r2SCAN ΔSCF predicts that a S substitutional on O in β-gallium oxide (C2/m) (charge +2, on the O site with 3 Ga at 1.84 to 1.94 Å, atom: Ga with 3 O at 1.80 to 1.84 Å and 1 S at 2.25 Å, 2.2 Å from the defect) (remark: such values missed their lab check, which had only other elements) has a Ga 2p BE shift referenced to the same crystallographic site in the pristine host of 0.91 eV, a Ga 2p core-level shift with respect to the site-averaged pristine bulk value of 0.96 eV, a Ga 2p initial-state CLS vs. the equivalent site in defect-free bulk of 1.17 eV and a ΔE_B(Ga 2p) due to final-state effects (vs. the same site in the pristine host) of -0.26 eV. LAK ΔSCF on r2SCAN geometries predicts that a Ga atom (with a share of the trapped electrons; neighbours O at 1.86, 1.91 and 2.17 Å; nearest metal Ga at 2.53 Å; 2.53 Å from the defect) at interstitial H (charge -1; as a hydroxyl; nearest metals Zn at 2.4 Å, Zn at 2.5 Å, Ga at 2.5 Å, Zn at 2.9 Å and Zn at 3.1 Å) in a-InGaZnO4 obtained at a quenching rate of 270 K ps⁻¹ (remark: not checked against measurements; a learned potential made the glass; metals trap two of the electrons, and in HSE06 such forms are almost never as stable as charge +1; without the cell's charged background, about 0.2 eV higher per unit of positive charge) has a Ga 2p chemical shift in binding energy, referenced to the average of all Ga sites in the defect-free film of -0.35 eV.